- CuNiMnO4 (Imma): r²SCAN computed E_g 0.0 eV
- monoclinic FeSeS (P2₁/c), spin polarisation off: r²SCAN computed E_g 0.6 eV
- monoclinic yttrium hafnium oxide Y₂HfO₅ (C2/c): HSE06 computed E_g 6.2 eV
- NaBe(CO3)(OH) (P21): DD-r²SCANH computed E_g 9.8 eV
- Sr3SCl4 (P63mc): HSE06 computed E_g 5.0 eV
- monoclinic bismuth oxyselenide (C2/m): HSE06 computed E_g 1.6 eV
- hexagonal strontium bromide Sr₂Br₃ (P6₃mc): r²SCAN computed E_g 1.0 eV
- tetragonal Co₅S₄Br₂ (P-4m2): r²SCAN+rVV10 computed E_g 0.9 eV